DFT results

With HSE, we obtain for Ga3Al3P4N2 (P3m1) (-2.4% biaxial strain in the (11-20) plane) a computed band gap Eg of 0.63 eV. Calculations on the Co-Ni-Cu compound Co3Ni2Cu2 (R3m) with PET-OMat-S (machine-learned potential) yield a lowest Γ-point phonon frequency excluding acoustic modes (imaginary reported as negative) of 57.94 cm^-1. With HSE12s, we obtain for the Ca-Y-Li-Sn compound CaYLi2Sn2 (P-3m1) a volume per atom of 24.5 Å³/atom. Calculations on Bi2Si2O7 (C2/m) (+0.5% biaxial strain in the (001) plane) with GGA-PBEsol yield a me* of 0.74 m₀. Calculations on the Mo-Ir-Ni compound MoIrNi (P21/m) (-1.5% biaxial strain in the (001) plane, other dimensions held) with SevenNet-l3i5 (machine-learned potential) (remark: doubtful: it relaxed to a cell whose proportions differ from the given one's by over 8%) yield a strain energy Es of 11.76 meV atom⁻¹ and a mean in-plane normal stress in the tension-positive convention of -9.622 GPa. Calculations on the sodium tantalum bismuth sulfide Na2TaBiS6 (R-3) with SOGGA yield a DOS near EF (about ±0.2 eV) of 0.593 states/eV per atom. Calculations on W3Si2 (P4/mbm) (+2% biaxial strain in the (001) plane, other dimensions held) with r²SCAN yield a DOS near EF (about ±0.2 eV) of 0.489 states/eV per atom, a strain energy Es of 20.72 meV atom⁻¹ and a mean in-plane normal stress in the tension-positive convention of 10.96 GPa. Calculations on Zn4O3S (I-42m) with optB88-vdW yield a computed band gap Eg of 1.02 eV.